Task: estimate the r²SCAN result for Gd3Lu13O24 (gadolinium lutetium oxide) [No. 5].
Answer: average QTAIM charge of Gd 2.11 e, average QTAIM charge of Lu 2.18 e and average QTAIM charge of O -1.45 e

Task: estimate the r²SCAN result for BaZn2GaSi [I4mm].
Answer: EFG tensor eigenvalue Vzz for Ba 4.88 ×10²¹ V/m², (Vxx − Vyy)/Vzz at the Ba site 0.00, unsigned quadrupole coupling constant (QCC) of Ba 27.9 MHz, highest Ba NQR frequency 13.9 MHz, EFG tensor eigenvalue Vzz for Zn -3.26 ×10²¹ V/m² and (Vxx − Vyy)/Vzz at the Zn site 0.39

Task: estimate the r²SCAN result for Au4Si (gold silicide) [No. 229].
Answer: interband part of Im ε(ω) at a photon energy of 3 eV 5.9 and interband part of Im ε(ω) at a photon energy of 5 eV 5.5

Q: What does r²SCAN give for intermetallic Mg2InSn3 [No. 65]?
A: The calculated band gap is 0.00 eV.

Task: estimate the r²SCAN result for intermetallic DyIrIn [No. 189].
Answer: interband part of Im ε(ω) at a photon energy of 3 eV 17 and interband part of Im ε(ω) at a photon energy of 5 eV 8.3

Q: What does r2SCAN+U shifted to the HSE06 gap give for CuMn2(PO4)3 [P-1]?
A: The n∞ is 1.94, the optical permittivity ε_opt is 3.76, the refractive index at 589 nm is 2.04, the static electronic birefringence is 0.104, the optical birefringence at 589 nm is 0.132 and the absorption threshold for vertical transitions at α = 1 μm⁻¹ is 2.41 eV.

Task: estimate the r2SCAN+rVV10 result for YInS2 (yttrium indium sulfide) [No. 160].
Answer: n-type DOS effective mass 1.5 m0, effective density of states in the conduction band at 300 K 4.6e+19 per cm³, splitting between the lowest and second-lowest conduction bands 0.59 eV, mh 0.35 m0, effective hole mass for density of states calculations 0.40 m0 and valence band effective density of states Nv at 300 K 6.3e+18 per cm³

Q: What does r2SCAN+rVV10 give for C19H16N4S [No. 2]?
A: The formation energy per atom is 0.04 eV atom⁻¹.

Q: What does r2SCAN+rVV10 give for C14H14N2O2S [No. 2]?
A: The 2p orbital population per C atom (occupied states) is 2.8, the occupied C 2p band centre relative to the VBM is -5.21 eV, the 1s orbital population per H atom (occupied states) is 0.7, the occupied H 1s band centre relative to the VBM is -6.21 eV, the 2p orbital population per O atom (occupied states) is 4.4 and the occupied O 2p band centre relative to the VBM is -4.23 eV.

Task: estimate the r²SCAN result for Hf4Zr3N8 (hafnium zirconium nitride) [No. 12].
Answer: interband part of Im ε(ω) at a photon energy of 0.5 eV 11, interband part of Im ε(ω) at a photon energy of 0.75 eV 4.1, interband part of Im ε(ω) at a photon energy of 1 eV 2.0, interband part of Im ε(ω) at a photon energy of 1.25 eV 1.6, interband part of Im ε(ω) at a photon energy of 1.5 eV 3.1 and interband part of Im ε(ω) at a photon energy of 2 eV 2.7

Task: estimate the r2SCAN+rVV10 result for intermetallic Ba2In3Bi5 [No. 72].
Answer: formation energy per atom -0.43 eV atom⁻¹

Q: What does r2SCAN+rVV10 give for CsNpSe2 (cesium neptunium selenide) [No. 194]?
A: The net magnetization is 1.00 μB/atom.